First-principles data

compound; space group; case; method; remark; result
HfZrO4; P-1; Rh on Zr's site, an ordered alloy; r2SCAN meta-GGA; -; "Bader charge of the Rh atom (defect charge +2) 1.95 e; Bader charge of the Rh atom (defect charge +1) 1.82 e; Bader charge of the Rh atom (defect charge 0) 1.67 e; Bader charge of the Rh atom (defect charge -1) 1.40 e; Bader charge of the Rh atom (defect charge -3) 0.61 e; Bader charge of the Rh atom (defect charge -5) -0.14 e"
AlSb; F-43m; Rh on Al's site; r2SCAN+rVV10; this charge state isn't settled; "Bader charge of the Rh atom (defect charge 0) -0.42 e; Bader charge of the Rh atom (defect charge -1) -0.46 e; Bader charge of the Rh atom (defect charge -2) -0.46 e"